Simulation summary

formula & space group & system & method & remark & result & experiment \\
\hline
ScAs$_3$S$_6$ & P2$_1$/m & P-for-S substitution (site 2 of 6), 1 in every 24 substituted & r²SCAN+D3(BJ)-ATM & - & net spin moment of the cell 1 μB; largest spin moment on one atom 0.398 μB & - \\
Lu$_2$V$_3$O$_8$ & C2/m & - & DFT (PBEsol) & - & volume 11.4 Å³ per atom & - \\
La$_2$Y$_2$Lu$_2$O$_9$ & P-3m1 & - & DD-RSH-CAM & - & theoretical widest gap near the Fermi level 6.664 eV; theoretical gap between filled and empty levels 6.664 eV & - \\
Sr2CaZn9 & C2/m & (100) surface, 9.0 Å film & r2SCAN meta-GGA & doubtful & density of states within about 0.2 eV of the Fermi level 0.508 states/eV per atom & - \\
Lu4PdPt3Si4 & C2 & - & r2SCAN meta-GGA & - & formation energy -1.14 eV per atom & - \\
KLiO(010) surface & Cmce & 9.5 Å thick layer & HISS & - & electron affinity 1.60 eV & - \\
HfTiS4 & P21 & (100) surface, 11.6 Å film & HSE12 & - & ionization potential 6.81 eV & - \\
PdGaAl(100) surface & I4mm & 8.3 Å thick layer & DFT (PBEsol) & - & work function 4.67 eV & - \\
Nb$_3$Au$_2$ & I4/mmm & Lu-for-Nb substitution (next to 5 Au and 9 Nb), 1 in every 15 substituted & r2SCAN meta-GGA & - & density of states within about 0.4 eV of the Fermi level 0.654 states/eV per atom & - \\
Ba$_3$Pd$_2$Cu$_2$(010) surface & C2/m & 10.9 Å thick layer & HISS & - & work function 2.56 eV & - \\
ordered Ga$_{0.75}$Al$_{0.25}$As$_{0.5}$Sb$_{0.5}$(010) surface & Cm & 10.5 Å thick layer & HSE06 hybrid DFT & - & theoretical band gap 1.14 eV & - \\
ScAgGa(11-20) surface & P6$_3$/mmc & 6.7 Å thick layer & r2SCAN meta-GGA & - & mean distance to the nearest neighbour 2.724 Å; distance between the film's outermost nuclei 4.759 Å; shortest distance between two atoms 2.593 Å & - \\
Bi$_3$Sb$_5$O$_4$S$_8$ & Imm2 & - & r²SCAN+D4 & doubtful: the gap is so narrow that the bands may be inverted & hole mass (harmonic mean over directions) 0.089 m_e & - \\
Mg2TeO5 & C2/c & neutral Te vacancy, 48-atom cell, from the pure elements & HSE06 hybrid DFT & - & formation energy 13.33 eV & - \\
TaMoO$_4$ & Cmmm & - & BEEF-vdW & - & density of states within about 0.2 eV of the Fermi level 0.615 states/eV per atom & - \\
HfWSi$_2$C$_4$(11-20) surface & P3m1 & 4.8 Å thick layer & PET-MAD-S 1.6 (machine-learned potential) & - & surface energy 2.08 J/m² & - \\
Hf$_2$MoRu & P4/mmm & Au-for-Ru substitution, 1 in every 8 substituted & DFT (PBEsol) & - & density of states within about 0.4 eV of the Fermi level 0.828 states/eV per atom & - \\
Mg$_3$Zr & P6$_3$/mmc & neutral vacancy on the Zr sublattice, cell size N$_{atoms}$ = 24 & DFT-LDA & - & density of states within about 0.4 eV of the Fermi level 0.746 states/eV per atom & - \\
Si$_2$Te$_2$I & P-1 & P-for-Si substitution (next to 1 Si and 3 Te), 1 in every 12 substituted & DD-r²SCANH & doubtful & theoretical widest gap near the Fermi level 1.262 eV; theoretical gap between filled and empty levels 1.262 eV & - \\
ordered Zr$_{0.2}$Ti$_{0.8}$N & I4/m & - & DFT-LDA & - & density of states within about 0.4 eV of the Fermi level 0.426 states/eV per atom & - \\
Nb$_6$WRh(100) surface & I4/mmm & 6.8 Å thick layer & DFT (PBEsol) & - & surface energy 2.63 J/m² & - \\
MgSc5Zn4 & P4/mmm & - & r2SCAN meta-GGA & - & lattice constant a 3.343 Å; lattice constant c 17.42 Å; density 4.356 g/cm³; mean distance to the nearest neighbour 2.904 Å; shortest distance between two atoms 2.861 Å & - \\
ordered Mg$_{0.5}$Zn$_{0.5}$Ga$_2$O$_4$ & C2/m & - & r2SCAN meta-GGA & - & theoretical widest gap near the Fermi level 2.386 eV; theoretical gap between filled and empty levels 2.386 eV & Mg0.5Zn0.5Ga2O4 (alloy, spinel, Fd-3m): optical gap 4.75 eV (single crystal, pseudo-direct, optical absorption) \\
BeV2O6 & C2 & neutral Be interstitial, 36-atom cell & DFT (PBEsol) & doubtful & theoretical widest gap near the Fermi level 2.079 eV & - \\